First-principles data

With N12, we obtain for SnCdO3 (#63) a volume per atom of 12 Å3/atom.
Calculations on BiCa2ScO6 (#146) (+2.25% [0001]/[11-20] shear strain) with QSGW yield a calculated smallest direct gap of 5.347 eV.
With r²SCAN+SOC, we obtain for Al3Cu2Ca (#191) a formation energy per atom of -0.4 eV atom⁻¹.
With PBEsol, we obtain for AlGaIrCa (#160) a calculated energy gap of 0.0 eV.
With r²SCAN+D3(BJ), we obtain for SnZrTiS6 (#8) (-0.8% biaxial strain parallel to (001)) (remark: without LO-TO splitting) an ω_max(Γ) of 365 1/cm.
Calculations on Zn2MgS2Se (#156) with PBEsol yield a conduction-band effective mass of 0.16 m_0.
With r2SCAN, we obtain for PdMn2Ti3 (#123) an electronic density of states near the Fermi level (within about 0.2 eV) of 0.324 states/eV per atom.
Calculations on HgGaAlSeTe3 (P1) with PET-OMAD-S (machine-learned potential) (remark: without LO-TO splitting) yield an ω_max(Γ) of 341 1/cm.
With PET-OMat-S (machine-learned potential), we obtain for AgCuSrGeS3Se (#1) (remark: without LO-TO splitting) an ω_max(Γ) of 367 1/cm.
Calculations on Pb3HgS3Se (#160) with LDA (remark: doubtful) yield a conduction-band effective mass of 0.20 m_0.
With HSE06, we obtain for ZnLi2BrCl3 (#8) a calculated energy gap of 5.5 eV.
With PBEsol, we obtain for PbSnHf4As6 (#121) a lowest optical-branch frequency at the BZ center (negative for an imaginary mode) of 51.02 1/cm.
With PBEsol, we obtain for Al3CuRh2W2 (#99) an electron-phonon resistivity at 300 K of 51 uOhm cm.
Calculations on In2PSb (Cm) with SevenNet-l3i5 (machine-learned potential) yield a G_VRH of 20.65 GPa, an E_VRH of 53.71 GPa, a max. Γ phonon freq. (computed cell) of 304.5 1/cm, a νH of 0.301, an empirically estimated Vickers hardness of 3.117 GPa and a vL (polycrystal) of 3.779 km s⁻¹.
Calculations on CrB-type SrSi (#63) with PBEsol (remark: without LO-TO splitting) yield an ω_max(Γ) of 353 1/cm.
Calculations on AlMo3 (#71) with HSE06 yield an electronic density of states near the Fermi level (within about 0.2 eV) of 0.583 states/eV per atom and a mean carrier speed at the Fermi energy of 4.584 10⁵ m/s.
Calculations on PtAu (P4/nmm) with r2SCAN yield a ρλ figure of merit for basal-plane transport of 7.369 10⁻¹⁶ Ω m² and a product of resistivity and electron mean free path along the c direction of 12.99 10⁻¹⁶ Ω m².
With PBEsol, we obtain for GaInAs2O8 (#71) an orientationally averaged effective hole mass (harmonic average) of 1.396 m_0, a G_VRH of 89.11 GPa, an E_VRH of 230.8 GPa, a max. Γ phonon freq. (computed cell) of 788.7 1/cm, an energy relative to the composition-weighted average of GaAsO4 and InAsO4 in their Cmmm forms of 20.44 meV per atom and a νH of 0.295.
With r2SCAN, we obtain for In5Sr (#191) an electron-phonon resistivity at 300 K of 39 uOhm cm.
Calculations on ZrSnCl6 (#148) with HSEsol (remark: doubtful) yield an orientationally averaged effective hole mass (harmonic average) of 1.240 m_0.
Calculations on SnP3 (#166) with PBEsol+D3(BJ) yield an electronic density of states near the Fermi level (within about 0.2 eV) of 0.224 states/eV per atom.
Calculations on Ni2Pt3Co3 (#69) with PBEsol yield a volume per atom of 12 Å3/atom.
Calculations on GaIn3ScN5 (#160) (-2.25% biaxial strain parallel to (0001)) with HISS yield a calculated smallest direct gap of 2.236 eV, a strain energy per atom of 15.58 meV per atom and a mean in-plane stress (negative in compression) of -8.057 GPa.
With PBEsol, we obtain for ZnMg5O6 (#123) (+2% biaxial strain parallel to (001)) a calculated energy gap of 2.7 eV.
Calculations on RbNaTeCl6 (P312) with r2SCAN (remark: doubtful: two programs disagree under PBEsol) yield an orientationally averaged effective hole mass (harmonic average) of 5.339 m_0.
Calculations on LaSc2NC2 (P-3m1) with MACE-MPA-0 (machine-learned potential) yield a compression modulus of 135 GPa.
With vdW-DF2, we obtain for HgLi4N2 (#166) a calculated smallest direct gap of 1.331 eV.
With PBEsol, we obtain for Ga2RbKF6 (#1) a compression modulus of 19 GPa.
Calculations on ZnPd2Ni (#225) with HSE06 yield a formation energy per atom of -0.4 eV atom⁻¹.
Calculations on Sr2Mn2SnGe (Imma) with PBEsol (remark: not the ground state) yield a volume per atom of 25 Å3/atom.
With PBEsol, we obtain for CdSrO2 (#152) a volume per atom of 18 Å3/atom.
Calculations on ThNBr (#129) (-1.5% biaxial strain parallel to (001)) with LDA (remark: doubtful: it relaxed to a cell whose proportions differ from the given one's by over 8%) yield a strain energy per atom of 4.814 meV per atom and a mean in-plane stress (negative in compression) of -2.532 GPa.